Calculated properties

| formula | symmetry | functional | result |
|---|---|---|---|
| La2RhIr3Ga4 | P-4m2 | r2SCAN | ρ × λ (worst axis) 32.7 ×10⁻¹⁶ Ω m² |
| Li2AmF6 | P-31m | r2SCAN | total magnetic moment per atom 0.6 Bohr magnetons per atom |